Simulation summary

Calculations on an Agᵢ center in indium(III) phosphide (defect formation energy minimized over growth conditions) with r²SCAN+rVV10 with HSE06 band edges yield a formation energy with Fermi level at valence band top (charge +1) of 0.60 eV and a formation energy with Fermi level at valence band top (charge 0) of 2.01 eV. With r²SCAN, we obtain for a neutral V_Bi center in orthorhombic SBT (Cmc2₁, #36) (bismuth-rich environment) a formation energy of 6.18 eV. Calculations on a Ge_Mg center in cubic Mg₆GeO₈ (Fm3̄m, #225) with HSE06 (remark: further charges may be stable) yield a transition level above valence band (+2/0) of 4.04 eV and a transition level below conduction band (+2/0) of 2.14 eV. With r²SCAN with HSE06 band edges, we obtain for I on O's site in NdBi2O4I (P4/mmm) (remark: 4f levels left out) a transition level above valence band (+1/0) of 2.04 eV and a transition level below conduction band (+1/0) of 0.00 eV. Calculations on a (110)-oriented cubic Mg₃MnNi₂ surface (Fd3̄m, #227) (2 Mg termination above Ni) with r²SCAN yield a work function of 3.22 eV. With r²SCAN, we obtain for a (111)-oriented C15 SrPd₂ surface (half a layer of Pd termination above Sr) an outer atoms move out from slab middle (Pd) of -0.13 Å. Calculations on a V_P center in CuAu-ordered InGaP₂ with DD-RSH-CAM yield a transition level above valence band (+1/0) of 1.26 eV and a transition level below conduction band (+1/0) of 0.57 eV. With HSE06, we obtain for a nearest-neighbor Sc_Zr–Ti_Zr pair in monoclinic zirconium dioxide (remark: the host may rearrange around Sc_Zr–Ti_Zr(+2); the host may rearrange around Sc_Zr(+1)) a binding energy (positive if they attract) (Sc_Zr(+1) + Ti_Zr(+1) → Sc_Zr–Ti_Zr(+2)) of 0.08 eV.